First-principles data

Task: estimate the TASK result for an atomically thin sheet of orthorhombic SiAs2 (1 ML).
Answer: conduction band minimum below the vacuum level 3.33 eV

Task: estimate the TPSS result for the SnSi6C (010) surface in #8 (3.6 Å thin film).
Answer: conduction band minimum below the vacuum level 4.19 eV

Task: estimate the WC result for the V2CuO6 (110) surface in #2 (6.4 Å thin film).
Answer: conduction band minimum below the vacuum level 6.80 eV

Task: estimate the r2SCAN+D3(BJ) result for an atomically thin sheet of Sn2TiS2Se4 in #12 (1 ML).
Answer: conduction band minimum below the vacuum level 5.73 eV

Task: estimate the r²SCAN result for the GaInNa2Se4 (100) surface in #82 (6.7 Å thin film).
Answer: conduction band minimum below the vacuum level 4.02 eV

Q: What does HSE06 give for the HgCd2SeTe2 (010) surface in #8 (9.0 Å thin film)?
A: The conduction band minimum below the vacuum level is 3.94 eV.

Q: What does HSE06 give for the (11-20) surface of SrCaNI in R-3m (7.7 Å film)?
A: The conduction band minimum below the vacuum level is 2.02 eV.

Task: estimate the r²SCAN result for the (010) surface of Sc2Zr2O7 in C2/m (8.9 Å film).
Answer: conduction band minimum below the vacuum level 2.72 eV

Task: estimate the HISS result for the Cd4MgSe5 (100) surface in #82 (14.4 Å thin film).
Answer: conduction band minimum below the vacuum level 4.65 eV

Q: What does HISS give for S substituting for Cl in a sheet of WO2Cl2 (12.5% S) (remark: doubtful)?
A: The conduction band minimum below the vacuum level is 6.51 eV.

Task: estimate the HISS result for the (001) surface of YFeF6 in Fm-3m (12.3 Å film).
Answer: conduction band minimum below the vacuum level 5.19 eV

Q: What does PBEsol give for the (100) surface of SrLaGaO4 in I4mm (5.8 Å film)?
A: The conduction band minimum below the vacuum level is 2.06 eV.

Q: What does PBEsol+SOC give for the Pd3K2Te4 (001) surface in #69 (13.5 Å thin film)?
A: The conduction band minimum below the vacuum level is 3.09 eV.

Task: estimate the HSE06 result for the Zn4MgSe4Te (010) surface in #44 (8.2 Å thin film).
Answer: conduction band minimum below the vacuum level 3.42 eV

Task: estimate the r2SCAN+D3(BJ)-ATM result for the (11-20) surface of Y3ScC2Se2 in P3m1 (3.7 Å film).
Answer: conduction band minimum below the vacuum level 2.18 eV

Q: What does r2SCAN+D3(BJ) give for the GaInPSb (11-20) surface in #156 (8.4 Å thin film)?
A: The conduction band minimum below the vacuum level is 3.84 eV.

Q: What does rMS-RPBEl give for the Hg3S2Se (010) surface in #9 (19.0 Å thin film)?
A: The conduction band minimum below the vacuum level is 5.05 eV.

Task: estimate the HSE06 result for the LuPO4 (001) surface in #88 (5.5 Å thin film).
Answer: conduction band minimum below the vacuum level 2.01 eV

Q: What does PBEsol+D3(BJ) give for the AlCdAsSe (11-20) surface in #160 (4.1 Å thin film)?
A: The conduction band minimum below the vacuum level is 3.61 eV.

Q: What does BEEF-vdW give for the CeS2 (100) surface in #129 (8.0 Å thin film)?
A: The conduction band minimum below the vacuum level is 6.41 eV.

Q: What does HSE06 give for the (010) surface of ScAlO3 in P21/m (8.1 Å film)?
A: The conduction band minimum below the vacuum level is 1.45 eV.

Q: What does HISS give for the (11-20) surface of Cd2Zn3S2Te3 in R3m (8.4 Å film)?
A: The conduction band minimum below the vacuum level is 3.47 eV.

Q: What does HISS+SOC give for an atomically thin sheet of Sb2AsS2 in #12 (2 ML) (remark: doubtful: this k-mesh is coarse for a metal)?
A: The conduction band minimum below the vacuum level is 3.48 eV.

Task: estimate the HSE06 result for the (11-20) surface of CsPdO6I in P312 (7.7 Å film).
Answer: conduction band minimum below the vacuum level 5.18 eV

Q: What does HSE06 give for the AlInNSb (11-20) surface in #156 (7.8 Å thin film) (remark: doubtful: this k-mesh is coarse for a metal)?
A: The conduction band minimum below the vacuum level is 4.52 eV.

Task: estimate the r²SCAN result for the (11-20) surface of InGa3N2Sb2 in R3m (7.6 Å film).
Answer: conduction band minimum below the vacuum level 4.48 eV

Task: estimate the HISS result for the Al2Ga3P4Sb (11-20) surface in #160 (3.9 Å thin film).
Answer: conduction band minimum below the vacuum level 3.49 eV

Task: estimate the HSE06 result for the RuTaO4 (110) surface in #109 (7.2 Å thin film) (remark: doubtful).
Answer: conduction band minimum below the vacuum level 6.05 eV

Task: estimate the HSE06 result for the HgAg2SiSeTe3 (010) surface in #8 (8.8 Å thin film).
Answer: conduction band minimum below the vacuum level 3.90 eV

Task: estimate the HSE06 result for the MgBaO2 (010) surface in #62 (5.2 Å thin film).
Answer: conduction band minimum below the vacuum level 1.42 eV

Task: estimate the HSE06 result for the PdK2S2 (010) surface in #36 (17.2 Å thin film).
Answer: conduction band minimum below the vacuum level 2.44 eV

Q: What does HSE06 give for the Al5P2As3 (100) surface in #5 (8.8 Å thin film)?
A: The conduction band minimum below the vacuum level is 4.52 eV.